r2SCAN+rVV10 run on Cs3USe4 (P2/c) finished: VB1–VB2 splitting in the spin channel of the VBM = 0.00 eV
DFT (r2SCAN) run on Sr3IO7 (Cm) finished: VB1–VB2 splitting in the spin channel of the VBM = 0.06 eV
r2SCAN+U run on Mn3Ti3Sn2O16 (Cm) finished: VB1–VB2 splitting in the spin channel of the VBM = 0.05 eV
DFT (r2SCAN) run on KCu4MgV3O13 (P2_1/m) finished: VB1–VB2 splitting in the spin channel of the VBM = 0.01 eV
r2SCAN+U run on Sr6CoRu2O12 (C2/m) finished: VB1–VB2 splitting in the spin channel of the VBM = 0.00 eV
DFT (r2SCAN) run on Ba2AgOsO6 (I4/m) finished: VB1–VB2 splitting in the spin channel of the VBM = 0.38 eV
DFT (r2SCAN) run on Cm2Ti2O5S2 (I4/mmm) finished: VB1–VB2 splitting in the spin channel of the VBM = 0.00 eV
r2SCAN+U run on KFeSiO4 (P63) finished: VB1–VB2 splitting in the spin channel of the VBM = 0.00 eV
DFT (r2SCAN) run on KPdHfF7 (Pnna) finished: VB1–VB2 splitting in the spin channel of the VBM = 0.00 eV
DFT (r2SCAN) run on Sr2Ag(AsO4)2 (C2/m) finished: VB1–VB2 splitting in the spin channel of the VBM = 1.01 eV
DFT (r2SCAN) run on Li6NiH8 (Fm-3m) finished: VB1–VB2 splitting in the spin channel of the VBM = 1.10 eV
r2SCAN+U run on Sr3CaMnO6 (R-3c) finished: VB1–VB2 splitting in the spin channel of the VBM = 0.00 eV
r2SCAN+U run on Cs2KCrF6 (Fm-3m) finished: VB1–VB2 splitting in the spin channel of the VBM = 0.00 eV, splitting between the highest spin-up and highest spin-down valence states = 2.27 eV
r2SCAN+U run on Sr3YFeO6 (R-3c) finished: VB1–VB2 splitting in the spin channel of the VBM = 0.00 eV
r2SCAN+rVV10 run on CsAgPuSe3 (Cmcm) finished: VB1–VB2 splitting in the spin channel of the VBM = 0.17 eV
r2SCAN+U run on Ce2(SeO3)3 (Pnma) finished: VB1–VB2 splitting in the spin channel of the VBM = 0.00 eV, splitting between the highest spin-up and highest spin-down valence states = 1.79 eV
DFT (r2SCAN) run on Cu2WO5 (C2/m) finished: VB1–VB2 splitting in the spin channel of the VBM = 0.03 eV
DFT (r2SCAN) run on Rb3Ag2CaF9 (P-3m1) finished: VB1–VB2 splitting in the spin channel of the VBM = 0.14 eV
DFT (r2SCAN) run on RbLiU2S5 (I4/mcm) finished: VB1–VB2 splitting in the spin channel of the VBM = 0.08 eV
DFT (r2SCAN) run on AgCrGeS3 (Cmcm) finished: VB1–VB2 splitting in the spin channel of the VBM = 0.43 eV
DFT (r2SCAN) run on Li6MnS4 (P4_2/nmc) finished: VB1–VB2 splitting in the spin channel of the VBM = 0.00 eV
r2SCAN+rVV10 run on Fr2VAs2 (Ibam) finished: VB1–VB2 splitting in the spin channel of the VBM = 0.10 eV
r2SCAN+U run on CaTi2O4 (Cmcm) finished: VB1–VB2 splitting in the spin channel of the VBM = 0.00 eV
r2SCAN+U run on NaLiMn2F6 (R3) finished: VB1–VB2 splitting in the spin channel of the VBM = 0.00 eV, splitting between the highest spin-up and highest spin-down valence states = 0.13 eV
r2SCAN+U run on Cs2CrIF6 (I4/mmm) finished: VB1–VB2 splitting in the spin channel of the VBM = 0.26 eV, splitting between the highest spin-up and highest spin-down valence states = 0.71 eV
r2SCAN+U run on Mn5V(PO4)6 (P1) finished: VB1–VB2 splitting in the spin channel of the VBM = 0.02 eV, splitting between the highest spin-up and highest spin-down valence states = 0.05 eV
r2SCAN+U run on Sr2MnHfO6 (I4/m) finished: VB1–VB2 splitting in the spin channel of the VBM = 0.00 eV
r2SCAN+U+rVV10 run on Cs2VCl4F2 (C2/m) finished: VB1–VB2 splitting in the spin channel of the VBM = 0.20 eV
r2SCAN+rVV10 run on C12H12Cl2CuN4O10 (P-1) finished: VB1–VB2 splitting in the spin channel of the VBM = 0.83 eV, splitting between the highest spin-up and highest spin-down valence states = 0.46 eV
r2SCAN+rVV10 run on C26H32N10NiS2 (P-1) finished: VB1–VB2 splitting in the spin channel of the VBM = 0.28 eV, splitting between the highest spin-up and highest spin-down valence states = 0.22 eV
r2SCAN+U run on SrMo3(BO3)4 (P1) finished: VB1–VB2 splitting in the spin channel of the VBM = 0.04 eV
r2SCAN+U run on LiBaCeCl6 (P-31c) finished: VB1–VB2 splitting in the spin channel of the VBM = 0.00 eV, splitting between the highest spin-up and highest spin-down valence states = 2.19 eV